First-principles data

MgZnO2 (P3m1), bands: hse06, direction: fastest, kelvin: 300, field: 300, length: 50, deformation: 0.5 | ensemble Monte Carlo (on r2SCAN's valleys corrected by HSE06, with an input set by hand) (remark: with an input chosen by hand) | electron drift velocity under an applied field of 300 kV/cm 1.94 10⁷ cm/s | ensemble-averaged electron energy at a field strength of 300 kV/cm 0.151 eV | electron ⟨v⟩ over the first 50 nm travelled at F = 300 kV/cm 1.84 10⁷ cm/s | electron mobility parallel to the electric field (Monte Carlo) 320 cm² V⁻¹ s⁻¹